DFT results

We ran r²SCAN on the Li-Ag-Bi compound Li<sub>7</sub>Ag<sub>2</sub>Bi<sub>3</sub> (Imm2, #44) and found that its net magnetic moment is 0.0 μB/atom.
When the Ca-Zn-In compound CaZnIn (P6<sub>3</sub>/mmc, #194) is calculated with r²SCAN, the formation energy is -0.4 eV/atom.
When antimony(III) oxide fluoride (Pca2<sub>1</sub>, #29) is calculated with an optimally tuned hybrid (PBE-based), the tuned share of exact exchange at short range is 23.1 % and the spread of the Wannier function that it's tuned on is 1.06 Å².
We ran r2SCAN+rVV10 on NbSeS (P6<sub>3</sub>mc, #186) and found that its density is 5.40 g/cm³, its energy above competing phases is 10 meV/atom, its cohesive energy is 5.30 eV/atom and its states at Fermi level is 0.43 per eV per atom.
We ran r2SCAN+U on Li2CoO3 (C2/m) and found that its formation energy is -1.5 eV/atom.
We ran r²SCAN on the lanthanum gold antimonide La<sub>2</sub>Au<sub>7</sub>Sb<sub>3</sub> (R32, #155) and found that its shear modulus is 19 GPa and its Young's modulus is 53 GPa.
We ran r2SCAN+rVV10 on BiCmBr<sub>6</sub> (R3, #146) and found that its computed band gap is 3.4 eV.
We ran r²SCAN on the Y-Pd-Bi compound Y<sub>5</sub>Pd<sub>2</sub>Bi (I4/mcm, #140) and found that its volume is 26 Å³/atom.